bare β-Si3N4(10-10), C atom (bonded to 2 C and N) of intact adsorbed aniline, coverage 0.76 per nm²
functional: r2SCAN ΔSCF on r2SCAN+rVV10 geometries
remark: not checked against measurements; at best metastable, as a reacted form is lower; a bond of the surface opens
initial-state part of the C 1s shift (relative to C bonded to N and 2 C in gaseous aniline): 3.13 eV

hydroxylated hexagonal La2O3(0001) (10.0 OH/nm²), C atom (in C7H11NZr; bonded to H, 2 C and Zr; one of 5 alike) of the adsorbed product of the step O-H* + O-Zr(C5H5)(NMe2)2* → (O)2Zr(C5H5)(NMe2)* + HNMe2 (earlier: ZrCp(NMe2)3 binds at O-H and loses NMe2 as HNMe2), 0.83 nm⁻² coverage
functional: r2SCAN ΔSCF on r2SCAN+rVV10 geometries
remark: not checked against measurements; one of several forms of this termination; the surface is metastable, as it has a lower form; the product may have lower forms
initial-state part of the C 1s shift (relative to C bonded to H, 2 C and Zr in gaseous ZrCp(NMe2)3): -0.93 eV

SiO2 on the polar faces of 4H-SiC, C atom (bonded to 2 H at 1.08 to 1.09 Å and 2 Si at 1.95 to 1.98 Å; bonded to the added H; 0.7 Å into the amorphous SiO2 from the interface at the Si face (0001) of 4H-SiC) at interstitial H (charge 0; spin moment 1 μB; 1.2 Å into the amorphous SiO2 from the interface at the Si face (0001) of 4H-SiC) in a stack
functional: PBEsol ΔSCF on HSE06 geometries
remark: atoms' shifts narrowly missed their lab check; one small model of the interface
initial-state C 1s binding energy shift relative to the same atom in the defect-free structure: -0.71 eV
C 1s ΔBE, final-state part (with defect minus without, same atom): 0.52 eV

clean (111) surface of copper, C atom (bonded to 3 H and C; one of 6 alike) of intact adsorbed W(NtBu)2(NMe2)2, 0.67 nm⁻² coverage
functional: r2SCAN ΔSCF on r2SCAN+rVV10 geometries
remark: not checked against measurements
initial-state part of the C 1s shift (relative to C bonded to 3 H and C in gaseous W(NtBu)2(NMe2)2, after adding the adsorbate-free surface's work function): 1.60 eV

Ru(0001) surface with a monolayer of hydrogen adsorbed at fcc hollow sites, C atom (in a molecule with no bond to the surface; bonded to 3 H and Si; one of 2 alike) of intact adsorbed SiMe2(NMe2)2, 0.99 nm⁻² coverage
functional: r2SCAN ΔSCF on r2SCAN+rVV10 geometries
remark: not checked against measurements; at best metastable, as a reacted form is lower
initial-state part of the C 1s shift (relative to C bonded to 3 H and Si in gaseous SiMe2(NMe2)2, after adding the adsorbate-free surface's work function): 0.92 eV

amorphous Al2O3 with 7.2 F per nm², C atom (in CF; bonded to F, and to O and Al of the surface) of reacted CF2 (split into CF (on Al and O) and F (on Al)), coverage 0.90 per nm²
functional: r2SCAN ΔSCF on r2SCAN+rVV10 geometries
remark: not checked against measurements; one small patch, and a learned potential made the glass; the surface is metastable, as it has a lower form; other products may be lower
C 1s BE shift, initial-state part (reference: C bonded to 2 F in gas-phase CF2): 0.33 eV

clean (111) surface of aluminum, C atom (in C4H10AlO; bonded to 3 H and Al) of the adsorbed product of the step AlMe2(OiPr) → AlMe(OiPr)* + Me*, 0.91 nm⁻² coverage
functional: r2SCAN ΔSCF on r2SCAN+rVV10 geometries
remark: not checked against measurements; the product may have lower forms
initial-state part of the C 1s shift (relative to C bonded to 3 H and Al in gaseous AlMe2(OiPr), after adding the adsorbate-free surface's work function): 0.58 eV

Ir(111)-(2×2) with 0.25 ML of O in fcc sites, C atom (bonded to 3 H and N; C-N 1.45 Å; one of 4 alike) of intact adsorbed ZrCp(NMe2)3, 0.98 nm⁻² coverage
functional: r2SCAN ΔSCF on r2SCAN+rVV10 geometries
remark: not checked against measurements
initial-state part of the C 1s shift (relative to C bonded to 3 H and N in gaseous ZrCp(NMe2)3, after adding the adsorbate-free surface's work function): 1.46 eV

hydroxyl-covered wurtzite-type ZnO(0001) bearing 5.6 bridge-bonded OH groups per square nanometer, C atom (bonded to H, N and C; one of 2 alike) of intact adsorbed pyridine, 0.92 nm⁻² coverage
functional: r2SCAN ΔSCF on r2SCAN+rVV10 geometries
remark: not checked against measurements; the slab has an unscreened polarization field; a bond of the surface opens
initial-state part of the C 1s shift (relative to C bonded to H, N and C in gaseous pyridine): 0.20 eV

clean TiN(100) surface, C atom (in C12H29N3Ta; bonded to N and 3 C) of the adsorbed product of the step Ta(NtBu)(NEt2)3 → Ta(NtBu)(NEt2)2* + NEt2*, 0.86 nm⁻² coverage
functional: r2SCAN ΔSCF on r2SCAN+rVV10 geometries
remark: not checked against measurements; the product may have lower forms
initial-state part of the C 1s shift (relative to C bonded to N and 3 C in gaseous Ta(NtBu)(NEt2)3, after adding the adsorbate-free surface's work function): 0.66 eV

bare bixbyite Y2O3(111), C atom (in CHO2; bonded to H and 2 O) of reacted HCOOH (split into CHO2 (on Y) and H (on O)), coverage 0.52 per nm²
functional: r2SCAN ΔSCF on r2SCAN+rVV10 geometries
remark: not checked against measurements; other products may be lower
initial-state contribution to the C 1s core-level shift relative to C bonded to H and 2 O in gaseous HCOOH: -0.06 eV

bare monoclinic ZrO2(-111), C atom (bonded to O and Co) of intact adsorbed CoCp(CO)2, coverage 0.75 per nm²
functional: r2SCAN ΔSCF on r2SCAN+rVV10 geometries
remark: not checked against measurements
initial-state part of the C 1s shift (relative to C bonded to O and Co in gaseous CoCp(CO)2): 0.29 eV

clean GaN(10-10) surface, C atom (in C3H9Si; bonded to 3 H and Si; C-Si 1.86 Å; one of 2 alike) of the adsorbed product of the step SiMe3(NMe2) → SiMe3* + NMe2*, 1.01 nm⁻² coverage
functional: r2SCAN ΔSCF on r2SCAN+rVV10 geometries
remark: not checked against measurements; the product may have lower forms
initial-state C 1s binding-energy shift vs. C bound to 3 H and Si in gas-phase (dimethylamino)trimethylsilane (DMATMS): 0.28 eV

a-Ta2O5 (4.7 OH/nm²), C atom (bonded to 2 O and C) of intact adsorbed acetic acid, 0.79 nm⁻² coverage
functional: r2SCAN ΔSCF on r2SCAN+rVV10 geometries
remark: not checked against measurements; one small patch, and a learned potential made the glass; the surface is metastable, as it has a lower form; at best metastable, as a reacted form is lower
initial-state C 1s CLS vs. C with 2 O and one C as nearest neighbors in AcOH vapor: 0.80 eV

clean (111) surface of rhodium, C atom (in C6H5CoO; bonded to H, 2 C and Co; one of 5 alike) of the adsorbed product of the step CoCp(CO)2 → Co(C5H5)(CO)* + CO*, 1.01 nm⁻² coverage
functional: r2SCAN ΔSCF on r2SCAN+rVV10 geometries
remark: not checked against measurements; the product may have lower forms
initial-state part of the C 1s shift (relative to C bonded to H, 2 C and Co in gaseous CoCp(CO)2, after adding the adsorbate-free surface's work function): 0.68 eV

clean GaAs(110) surface, C atom (bonded to H, 2 C and Co; one of 5 alike) of intact adsorbed CoCp(CO)2, 0.74 nm⁻² coverage
functional: r2SCAN ΔSCF on r2SCAN+rVV10 geometries
remark: not checked against measurements
initial-state part of the C 1s shift (relative to C bonded to H, 2 C and Co in gaseous CoCp(CO)2): 1.27 eV